When an O atom (bonded to 3 In and 1 Zn; 3.18 Å from the defect) at an O vacancy (charge 0; the missing O was bonded to 3 In and 1 Zn; nearest metals In at 1.7 Å, In at 1.8 Å, In at 2.7 Å, Zn at 2.7 Å and In at 3.6 Å) in a-InGaZnO (In:Ga:Zn = 5:1:3) is calculated with LAK on r²SCAN geometries (remark: such values missed their lab check; a learned potential made the glass), the ¹⁷O quadrupole coupling constant (C_Q) is 3.08 MHz.